Simulation summary

Ge-alloyed polar Pca2₁ Hf0.5Zr0.5O2 with Ge on 6.25% of cation sites, (111) film at +2% biaxial strain, one quasi-random Hf15Zr15Ge2O64 cell, single domain, axis 1 the long one and 3 along the polarization as counted from fluorite / r²SCAN (remark: not checked against measurements; functionals disagree widely) / effective piezoelectric coefficient d33,f of a clamped film along the film normal -0.52 pm/V
La-substituted wurtzite GaN (33.3% cation-site substitution), (0001) film at -2% biaxial strain, one quasi-random Ga32La16N48 cell, single domain / r²SCAN (remark: the same calculation in r2SCAN+rVV10 missed its lab check; functionals disagree widely) / effective piezoelectric coefficient d33,f of a clamped film along the film normal 0.77 pm/V